First-principles data

CaNi2Zn3 (space group P6/mmm) by DFT (r2SCAN) → energy released on N2 uptake 2.95 eV per molecule, first-step N2 uptake by mass 1.6 %
CaPd3Si2 (space group #12) by DFT (r2SCAN) → energy released on N2 uptake 3.67 eV per molecule, first-step N2 uptake by mass 1.7 %
CaGa2Li3 (space group #12) by DFT (r2SCAN) → energy released on N2 uptake 5.38 eV per molecule, first-step N2 uptake by mass 2.3 %
GeMnZr (space group #62) by DFT (r2SCAN) → energy released on N2 uptake 4.19 eV per molecule, first-step N2 uptake by mass 5.1 %
α-GeTa3 by DFT (r2SCAN) → energy released on N2 uptake 5.61 eV per molecule, first-step N2 uptake by mass 1.5 %
Ge6Ir7Sc4 (space group #229) by DFT (r2SCAN) → energy released on N2 uptake 2.86 eV per molecule, first-step N2 uptake by mass 2.8 %
GaMg2 (space group #190) by DFT (r2SCAN) → energy released on N2 uptake 4.29 eV per molecule, first-step N2 uptake by mass 7.9 %
CeMn2Si2 (space group #139) by DFT (r2SCAN) → energy released on N2 uptake 4.07 eV per molecule, first-step N2 uptake by mass 9.5 %